When the (110) surface plane of HgAgTlSe3 (space group #8) is calculated with r2SCAN+rVV10, the specific surface energy is 0.41 J/m². When the (210) surface of cubic GeTe (space group Fm-3m) is calculated with r2SCAN meta-GGA (remark: perhaps lowered by a distortion), the specific surface energy is 0.23 J/m². When the (110) surface plane of ZnLa2O4 (space group #64) is calculated with r2SCAN meta-GGA, the specific surface energy is 0.99 J/m². We ran r2SCAN meta-GGA on the (20-3) surface plane of Ti3LiO6 (space group #12) and found that its specific surface energy is 0.78 J/m². When the (331) surface plane of GaNiGe (space group #216) (NM calculation) is calculated with r2SCAN meta-GGA, the specific surface energy is 1.22 J/m². When the (010) surface plane of Sc3O2N (space group #71) is calculated with r2SCAN meta-GGA, the specific surface energy is 1.34 J/m². When the (310) surface plane of MoTl2F5 (space group #15) is calculated with r2SCAN+U, the specific surface energy is 0.23 J/m². When the (0001) surface plane of Al3Ta2Hf2 (space group #191) is calculated with r2SCAN meta-GGA, the specific surface energy is 2.30 J/m². We ran r2SCAN meta-GGA on the (301) surface of GaVO4 (space group I-4) (remark: may be polar) and found that its specific surface energy is 0.82 J/m². When the (100) surface plane of SnPtS (space group #198) is calculated with r2SCAN meta-GGA, the specific surface energy is 0.93 J/m². When the (011) surface plane of Mn6LaGe6 (space group #65) is calculated with r2SCAN meta-GGA, the specific surface energy is 1.02 J/m². When the (110) surface plane of AlZr4N2 (space group #63) is calculated with r2SCAN meta-GGA, the specific surface energy is 1.94 J/m². We ran r2SCAN meta-GGA on the (110) surface plane of CuNa2P (space group #63) and found that its specific surface energy is 0.53 J/m². When the (230) surface plane of SnCdLi2Se4 (space group #31) is calculated with r2SCAN+rVV10, the specific surface energy is 0.38 J/m². When the (110) surface plane of Ga4Sr3O9 (space group #35) is calculated with r2SCAN meta-GGA, the specific surface energy is 1.28 J/m². When the (11-20) surface of LaBiO3 (space group R3c) is calculated with r2SCAN meta-GGA, the specific surface energy is 0.64 J/m². We ran r2SCAN+U on the (100) surface plane of NiTeO3 (space group #62) and found that its specific surface energy is 0.58 J/m². When the (103) surface plane of CuLuAsO (space group #129) is calculated with r2SCAN meta-GGA, the specific surface energy is 0.89 J/m². We ran r2SCAN meta-GGA on the (114) surface of Tc3Co4Ge (space group I4/mmm) and found that its specific surface energy is 2.14 J/m². When the (311) surface plane of Hg2K5Te5 (space group #12) is calculated with r2SCAN+rVV10, the specific surface energy is 0.13 J/m². When the (101) surface plane of RhRuMn6 (space group #123) is calculated with r2SCAN meta-GGA, the specific surface energy is 2.11 J/m². We ran r2SCAN+rVV10 on the (001) surface plane of HfSrN2 (space group #129) and found that its specific surface energy is 1.06 J/m². We ran r2SCAN meta-GGA on the (110) surface plane of In3Si23 (space group #223) (remark: perhaps lowered by a distortion) and found that its specific surface energy is 0.97 J/m². When the (112) surface plane of SnIn4Se8 (space group #81) is calculated with r2SCAN+rVV10, the specific surface energy is 0.55 J/m². When the (210) surface of In4SbAs3 (space group P-43m) is calculated with r2SCAN+rVV10, the specific surface energy is 0.82 J/m². When the (201) surface plane of ZrRh2Si (space group #62) is calculated with r2SCAN meta-GGA, the specific surface energy is 2.15 J/m². When the (101) surface plane of Ho5SiSe5 (space group #12) is calculated with r2SCAN meta-GGA, the specific surface energy is 0.66 J/m². When the (010) surface plane of Ga2Sr2O5 (space group #61) is calculated with r2SCAN meta-GGA, the specific surface energy is 1.23 J/m². When the (001) surface plane of Ti3Sc2Si4 (space group #14) is calculated with r2SCAN meta-GGA, the specific surface energy is 2.02 J/m². When the (20-21) surface plane of ZrHf3 (space group #194) is calculated with r2SCAN meta-GGA, the specific surface energy is 1.91 J/m². We ran r2SCAN+rVV10 on the (01-12) surface plane of alpha-AlLi3H6 and found that its specific surface energy is 0.55 J/m². We ran r2SCAN meta-GGA on the (11-20) surface plane of Al4Co5Fe (space group #166) and found that its specific surface energy is 2.39 J/m².